Simulation summary

Calculations on the reaction B-O + HF → B-F + H-O of one molecule with one B-O bond in borophosphosilicate glass with three B and two P to 14 Si (modelled as Si28B6P4O75) (at one 1.35 Å bond picked for a low product, with the attacked B bonded to 3 O, and the leaving O to 1 B and 1 Si at an angle of 134° to the bond, in the product) with r²SCAN+rVV10 (remark: the glass is a bond-switching model; the attacked bond doesn't fully break) yield a net Bader charge of the boron atom under attack of 2.47 e, a leaving O Bader charge of -1.53 e, a QTAIM charge of the molecule's F atom of -0.86 e and a Bader effective charge of the H atom that undergoes transfer of 0.70 e.
Calculations on the reaction B-C + NH3 → B-NH2 + H-C of one molecule with one B-C bond in amorphous SiBCN network in which 8% of the atoms are hydrogen (simulation cell Si₂₈B₂₄N₅₄C₈H₁₀) (at one 1.62 Å bond picked as typical, with the attacked B bonded to 2 N and 1 C, and the leaving C to 3 B and 1 Si at angles of 104°, 113° and 133° to the bond, with the molecule beside it, before it reacts) with r²SCAN+rVV10 (remark: the glass is a bond-switching model; other bonds change too) yield a net Bader charge of the boron atom under attack of 2.14 e, a leaving C Bader charge of -2.58 e, a QTAIM charge of the molecule's N atom of -1.33 e and a Bader effective charge of the H atom that undergoes transfer of 0.45 e.